First-principles data

dizirconium carbide (space group #162); rev-vdW-DF2; density of states within about 0.2 eV of the Fermi level 1.032 states/eV per atom
Al3Si (space group Pm-3m); DFT (LDA) (remark: doubtful); density of states within about 0.2 eV of the Fermi level 0.424 states/eV per atom; mean Fermi velocity 10.16 10⁵ m/s
Ag-Au-Sn compound AgAuSn (space group #107); r²SCAN-L; density of states within about 0.2 eV of the Fermi level 0.292 states/eV per atom; mean Fermi velocity 10.19 10⁵ m/s; energy relative to the F-43m structure 20.08 meV/atom
Zr4CN2 (space group #119); DFT-HSE06; density of states within about 0.2 eV of the Fermi level 0.499 states/eV per atom
AgPd5Al4 (space group P4/mmm); HISS; density of states within about 0.2 eV of the Fermi level 0.226 states/eV per atom
YCu2Si (space group P63/mmc); DFT-HSE06; density of states within about 0.2 eV of the Fermi level 0.414 states/eV per atom
scandium monogermanide (space group #63), +3% shear deformation between [001] and [100]; GAM; density of states within about 0.2 eV of the Fermi level 0.495 states/eV per atom; mean Fermi velocity 4.968 10⁵ m/s; energy relative to the unstrained cell 7.515 meV/atom; shear stress 4.182 GPa
NbMo2 (space group Cmcm), at 2 GPa; DFT (LDA); density of states within about 0.2 eV of the Fermi level 0.525 states/eV per atom
Rh-Co-Al compound RhCo3Al4 (space group #123); DFT-PBEsol; density of states within about 0.2 eV of the Fermi level 0.483 states/eV per atom; shear modulus (Hill average) 115.3 GPa; Young's modulus (Hill average) 289.7 GPa; elastic constant C11 303.5 GPa; elastic constant C12 155.2 GPa; elastic constant C13 134.4 GPa
ordered MnS0.25Se0.25Te0.5 (space group #160); DFT (LDA); density of states within about 0.2 eV of the Fermi level 0.771 states/eV per atom; spin polarisation near the Fermi level -41.89 %; largest spin moment on one atom 4.223 μB
Sn3CSi2 (space group #44); SG4 (remark: doubtful: it relaxed to a cell whose proportions differ from the given one's by over 8%); density of states within about 0.2 eV of the Fermi level 0.287 states/eV per atom
ordered Si0.5Ge0.125Sn0.375 (space group #8); PBEsol+SOC; density of states within about 0.2 eV of the Fermi level 0.041 states/eV per atom
TiZnAl (space group P-6m2), on the lattice of TiZnGa; DFT-r2SCAN; density of states within about 0.2 eV of the Fermi level 0.416 states/eV per atom; mean Fermi velocity 3.832 10⁵ m/s; Drude plasma energy (mean over directions) 3.432 eV; Drude plasma energy (in the basal plane) 2.179 eV; Drude plasma energy (along c) 5.082 eV; resistivity times mean free path, ρλ (mean over directions) 17.95 10⁻¹⁶ Ω m²
Ta-Ru-Ni-Cu compound TaRuNiCu (space group #47), ε_biax = -2.4% in the (001) plane, all other strains zero; DFT (LDA); density of states within about 0.2 eV of the Fermi level 0.176 states/eV per atom; mean Fermi velocity 4.400 10⁵ m/s; energy relative to the unstrained cell 31.72 meV/atom; mean in-plane stress, positive in tension -17.40 GPa
Ba-La-Pt-Bi compound BaLaPt2Bi2 (space group #164), with the lattice vectors of BaLaNi2Bi2; WC; density of states within about 0.2 eV of the Fermi level 0.399 states/eV per atom
Hf-Ti-Au-Cu compound HfTiAuCu (space group #99); DFT (LDA); density of states within about 0.2 eV of the Fermi level 0.535 states/eV per atom; mean Fermi velocity 4.311 10⁵ m/s